According to ωB97M-V//r²SCAN+rVV10, OH adsorbed on hydroxylated anatase TiO2(001), with 4.7 terminal OH per nm² (adsorbed without dissociation, 0.78/nm²) (remark: not checked against measurements; the real surface's reconstruction is left out) has an adsorption energy (negative if bound) of -0.56 eV.
According to RPA+rSE@PBEsol//r²SCAN+rVV10, SiMe3Cl adsorbed on bare α-quartz SiO2(0001), closed by siloxane bridges (adsorbed without dissociation, 0.70/nm²) (remark: not checked against measurements) has an adsorption energy (negative if bound) of -0.30 eV.
According to rev-vdW-DF2//r²SCAN+rVV10, Si(nPr)(OMe)3 adsorbed on 4H-SiC(0001), with one OH on each top Si atom (adsorbed without dissociation, 0.56/nm²) (remark: not checked against measurements; an idealized termination) has an adsorption energy (negative if bound) of -0.70 eV.
According to HSE06-D3//r²SCAN+rVV10, acetone adsorbed on hydroxylated monoclinic ZrO2(-111), with 4.5 bridging OH per nm² (adsorbed without dissociation, 0.75/nm²) (remark: not checked against measurements; a bond of the surface opens) has an adsorption energy (negative if bound) of -1.38 eV.
At the rev-vdW-DF2 level, CO adsorbed on Rh(111) precovered with 4.0 C per nm² (1.01 nm² cell) (remark: this method missed its lab check on clean surfaces) shows an adsorption energy (negative if bound) of -1.86 eV and a change in adsorption energy from the clean surface (positive if weaker) of 0.24 eV.
At the optB88-vdW//rev-vdW-DF2 level, PH3 adsorbed on Si-terminated IrSi(011) (axes b < a < c) (remark: the same calculation in rev-vdW-DF2 missed its lab check) shows an adsorption energy (negative if bound) of -1.19 eV.
According to optB88-vdW//rev-vdW-DF2, MoOCl4(ads) on Si-terminated t-MoSi2(112) (O precoverage = 12.1 nm⁻²) (1.24 nm² surface supercell) (remark: the same calculation in rev-vdW-DF2 missed its lab check on clean surfaces; the surface itself rearranges; an adsorbed state may be short-lived; it may split as it lands; the layer has a lower arrangement that the search missed; may include a further rebuilding of the surface) has an adsorption energy (negative if bound) of -2.14 eV.
At the vdW-DF2 level, CO2 adsorbed on Ir(111), with a quarter layer of O in fcc hollows (2×2) (coverage 0.98 per nm², intact) (remark: not checked against measurements) shows an adsorption energy (negative if bound) of -0.22 eV.